DFT results

PET-MAD-S 1.6+D3(BJ) (machine-learned potential) run on KO3Br in R3m, (11-20) surface, 8.9 Å film finished: surface energy = 0.28 J/m2
HSE06 run on tetragonal Hf4MoPd(110) surface in P4/mmm, 9.4 Å thin film (remark: doubtful: it includes the strain energy of another functional's geometry) finished: surface energy = 1.81 J/m2
HISS run on trigonal PtNi2Cu3(11-20) surface in P3m1, 3.9 Å thin film (remark: doubtful: it includes the strain energy of another functional's geometry) finished: surface energy = 1.48 J/m2
HISS run on YSc4 in I4/mmm, (110) surface, 9.3 Å film (remark: doubtful: it includes the strain energy of another functional's geometry) finished: surface energy = 1.07 J/m2
PET-OMat-S (machine-learned potential) run on tetragonal PtIn2(101) surface in I4/mcm, 10.6 Å thin film finished: surface energy = 0.61 J/m2
r2SCAN run on PdNi4Cu4 in I4/mmm, (001) surface, 3.5 Å film finished: surface energy = 1.97 J/m2
SevenNet-l3i5 (machine-learned potential) run on HNiOCl in R3m, (010) surface, 9.7 Å film finished: surface energy = 0.41 J/m2
LDA run on NaCl-type neptunium monoselenide(001) surface, 11.4 Å thin film (remark: doubtful: it includes the strain energy of another functional's geometry) finished: surface energy = 1.02 J/m2
PET-OMat-S (machine-learned potential) run on orthorhombic Ru3Co2Cu(010) surface in Amm2, 5.2 Å thin film finished: surface energy = 2.54 J/m2
PBEsol run on TiNb2Sn in F-43m, (110) surface, 7.0 Å film finished: surface energy = 1.93 J/m2
MACE-MPA-0 (machine-learned potential) run on orthorhombic MnCo3B2(110) surface in Fmm2, 3.6 Å thin film finished: surface energy = 2.40 J/m2
r²SCAN+SOC run on SrPdRuGe2 in I-4m2, (100) surface, 8.4 Å film (remark: doubtful: it includes the strain energy of another functional's geometry) finished: surface energy = 1.29 J/m2
LDA run on monoclinic Ga4N3As(010) surface in Cm, 8.4 Å thin film (remark: doubtful: it includes the strain energy of another functional's geometry) finished: surface energy = 0.73 J/m2
WC run on tetragonal Y4Ag(101) surface in I4/mmm, 3.5 Å thin film (remark: doubtful: it includes the strain energy of another functional's geometry) finished: surface energy = 1.15 J/m2
HSE06 run on tetragonal RhNiP(100) surface in P4/nmm, 3.5 Å thin film (remark: doubtful: it includes the strain energy of another functional's geometry) finished: surface energy = 1.73 J/m2
r²SCAN+SOC run on PdAuSn in I4mm, (110) surface, 15.0 Å film (remark: doubtful: it includes the strain energy of another functional's geometry) finished: surface energy = 0.53 J/m2
r2SCAN run on CuIn2AsS2 in I-4m2, (100) surface, 4.1 Å film finished: surface energy = 0.42 J/m2
PBEsol run on orthorhombic Mg2Sc3Ni2(110) surface in Cmmm, 3.6 Å thin film finished: surface energy = 1.42 J/m2
MACE-MPA-0 (machine-learned potential) run on Fe11Si in Cmmm, (010) surface, 5.9 Å film finished: surface energy = 2.58 J/m2
HSE06 run on tetragonal Ni6GeTe2(100) surface in I4mm, 3.7 Å thin film (remark: doubtful: it includes the strain energy of another functional's geometry) finished: surface energy = 1.18 J/m2
MACE-MPA-0 (machine-learned potential) run on NbRuP in Pnma, (010) surface, 7.4 Å film finished: surface energy = 2.22 J/m2
PBEsol run on trigonal SrHfB2C2(11-20) surface in P-3m1, 8.9 Å thin film finished: surface energy = 1.31 J/m2
SevenNet-l3i5 (machine-learned potential) run on KICl2 in C2/c, (001) surface, 17.3 Å film finished: surface energy = 0.06 J/m2
r2SCAN run on monoclinic Sc2Ni6Si(100) surface in C2/m, 8.3 Å thin film finished: surface energy = 2.10 J/m2